Computed values

At the optB88-vdW//rev-vdW-DF2 level, the conversion of MoBr4(g) + 4/3 (CH3)2NNH2(g) to Mo(s) + 4/3 CH3NCH2(g) + 2/3 N2(g) + 4 HBr(g) (remark: this method missed its lab check, putting depositions too far uphill) shows a ΔE_el for the reaction of 1.76 eV, a reaction free energy at 200 °C with each gas at 1 bar of -1.20 eV, a reaction free energy at 300 °C with each gas at 1 bar of -1.70 eV and a reaction free energy at 400 °C with each gas at 1 bar of -2.20 eV. At the optB88-vdW//rev-vdW-DF2 level, the reaction Ru(cod)(CO)3(g) + 2 HCHO(g) → Ru(s) + 4 C2H2(g) + 5 CO(g) + 4 H2(g) (cod: 1,5-cyclooctadiene) (remark: this method missed its lab check, putting depositions too far uphill) shows a ΔE_el for the reaction of 12.82 eV, a reaction free energy at 200 °C with each gas at 1 bar of 4.35 eV, a reaction free energy at 300 °C with each gas at 1 bar of 2.87 eV and a reaction free energy at 400 °C with each gas at 1 bar of 1.37 eV.